Calculated properties

| Crystal | Symmetry | Method | Result | lab value |
|---|---|---|---|---|
| FeCoCs3O5 | P2_1/m | r2SCAN+U | density 4.47 g/cm^3; E_compound − E_competing phases 52 meV atom⁻¹ | - |
| NiScSb | Pnma | PBE | density 6.80 g/cm^3; E_compound − E_competing phases 144 meV atom⁻¹; atomization energy per atom 4.61 eV/atom; density of states at the Fermi level 0.22 per eV per atom | - |
| FeNiSi | Pnma | PBE | density 6.95 g/cm^3; atomization energy per atom 5.16 eV/atom; density of states at the Fermi level 0.69 per eV per atom | - |
| NiCaO3 | Pnma | r2SCAN | density 4.43 g/cm^3; atomization energy per atom 4.97 eV/atom | - |
| AgAuCl4 | P21/c | rev-vdW-DF2 | density 4.97 g/cm^3; E_compound − E_competing phases 16 meV atom⁻¹ | - |
| Fe2NaRbO4 | C2 | PBE | density 3.81 g/cm^3; atomization energy per atom 4.50 eV/atom | - |
| MnP-type VAs | Pnma | PBE | density 6.83 g/cm^3; E_compound − E_competing phases 0 meV atom⁻¹; atomization energy per atom 4.68 eV/atom; density of states at the Fermi level 0.52 per eV per atom | density 6.28 g/cm³ |
| Tl2CO3·H2O | P1 | r2SCAN | density 5.82 g/cm^3; E_compound − E_competing phases 34 meV atom⁻¹; atomization energy per atom 4.22 eV/atom | - |
| MgBaAsH | P6_3mc | r2SCAN | density 4.04 g/cm^3; atomization energy per atom 3.21 eV/atom | - |
| AuMgCeLi | P4/nmm | r2SCAN | density 6.55 g/cm^3; E_compound − E_competing phases 129 meV atom⁻¹; atomization energy per atom 3.03 eV/atom; density of states at the Fermi level 1.06 per eV per atom | - |
| LiPO3 | Pbcn | r2SCAN | density 2.75 g/cm^3; E_compound − E_competing phases -63 meV atom⁻¹; atomization energy per atom 5.15 eV/atom | LiPO3 (monoclinic, P2/c): density 2.461 g/cm³ |
| CoCrO3 | R3c | PBE | density 5.71 g/cm^3; E_compound − E_competing phases 28 meV atom⁻¹; atomization energy per atom 5.19 eV/atom | - |
| AgFePdF6 | Pmma | r2SCAN+U | density 4.81 g/cm^3; E_compound − E_competing phases 60 meV atom⁻¹ | - |
| ZnWK4P4 | I222 | PBE | density 3.09 g/cm^3; E_compound − E_competing phases 25 meV atom⁻¹; atomization energy per atom 3.12 eV/atom | - |
| HoK3S3 | C2/m | r2SCAN | density 2.72 g/cm^3; E_compound − E_competing phases 101 meV atom⁻¹ | - |
| MnCuNaTe2 | Fdd2 | r2SCAN | density 4.88 g/cm^3; E_compound − E_competing phases 66 meV atom⁻¹; atomization energy per atom 3.10 eV/atom | - |